Calculated properties

When Ca2Si3O8 (C2/m) is calculated with PBEsol, the volume is 10.4 Å³ per atom.

We ran HSE12s on monoclinic Sr3Ca3Pb10 (C2) (on the lattice of Sr3Ca3Sn10) and found that its density of states within about 0.4 eV of the Fermi level is 0.389 states/eV per atom.

We ran LDA on rhombohedral LiNi5 (R32) and found that its theoretical band gap is 0.00 eV.

When orthorhombic Zr4In2AlGa (Cmmm) (+2% biaxial strain in the (001) plane) is calculated with PET-OMat-S (machine-learned potential), the energy relative to the unstrained cell is 7.750 meV/atom and the mean in-plane stress, positive in tension is 2.932 GPa.